[MS0] MgSc₂GeO₆ (R3): V/N = 10.7 Å³/atom
[r2SCAN] Ti3CrTe6 (R-3): B0 = 43 GPa
[LDA] Co₂MgSi (Fm3̄m): V/N = 10.8 Å³/atom
[r2SCAN] In2Ga3As4Sb (I-4m2), +2% uniaxial strain along [100], other dimensions held: nearest-neighbor distance averaged over all atoms = 2.560 Å, shortest Ga nearest-neighbour distance = 2.501 Å, maximum distance from Ga to its first-shell neighbors = 2.527 Å
[PET-OMAD-S (machine-learned potential)] Pb2SiGe2 (Cm): modulus of rigidity (Hill average) = 18.24 GPa, VRH Young's modulus = 48.26 GPa, polycrystalline Poisson's ratio ν (Hill average) = 0.323, speed of sound (longitudinal, polycrystalline) = 3.192 km/s, polycrystalline shear wave velocity = 1.633 km/s, elastic-constant Debye temperature TD = 178.2 K
[HSE06+BSE] PbS (Cmcm), at 8 GPa: median photon energy hν for optical transitions = 3.159 eV
[HSE12s] HfTi₂S₆ (C2/m): theoretical direct gap Eg,dir = 1.138 eV
[TM] Y₂Co₃RhB₄C₂ (C222) (remark: doubtful: the average over energy may be far from the value at the Fermi level itself, and can even change the other way): DOS within ~0.4 eV of EF = 0.720 states/eV per atom